Simulation summary

We ran DFT-PBEsol on a neutral Ga antisite on the Mn site (Ga_Mn) in Ga3Ir4Mn (space group I4/mmm) (32-site supercell) and found that its density of states within about 0.4 eV of the Fermi energy is 0.314 states/eV per atom, its spin polarisation near the Fermi level is 40.15 %, its total spin moment ms of the cell is 13.6 μ_B and its maximum site-projected spin moment is 3.652 μ_B.